Calculated properties

1. rhombohedral NdO₂Rb [R3̄m, rhombohedral]: r²SCAN modulus of rigidity 43.5 GPa, Young's modulus of elasticity 110 GPa, Poisson ratio 0.26, density 5.75 g/cm3, modulus of hydrostatic compression 75.8 GPa, universal anisotropic index 0.78
2. cubic La₆NOSn₂ [Fm3̄m, cubic]: r2SCAN+rVV10 N(E_F) 0.77 per eV per atom